Calculations on interstitial H in amorphous In-Ga-Zn oxide (In:Ga:Zn = 1:3:2) (charge -1, with H bonded to Ga at 1.77 Å, In at 1.91 Å, and 2.54 Å from the nearest O) with DFT-r2SCAN (remark: a learned potential made the glass; this method's wavenumbers just missed their lab check) yield a highest H vibrational frequency in the harmonic approximation of 1503 cm⁻¹ and a Bader charge of the hydrogen atom of -0.47 e.

Calculations on CO on free-standing graphene (coverage 0.77 per nm², intact) with RPA@PBEsol//r²SCAN+rVV10 yield an electronic adsorption energy ΔE_ads, exothermic negative of -0.09 eV.

With r²SCAN+rVV10, we obtain for the rutile phase of TiO2 ((101) film at 0% biaxial strain, space group P42/mnm, the ideal rutile cell's axes) (remark: not checked against measurements) an a of 4.584 Å, a cell length b of 4.584 Å, a unit-cell edge length c of 2.951 Å and a volume per f.u. of 31.00 Å³.

With rev-vdW-DF2//r²SCAN+rVV10, we obtain for HfCl4/α-cristobalite SiO2(101), single-silanol density 4.9 nm⁻² (coverage 0.61 per nm², intact) (remark: the same calculation in r2SCAN+rVV10 missed its lab check) an electronic adsorption energy ΔE_ads, exothermic negative of -0.86 eV.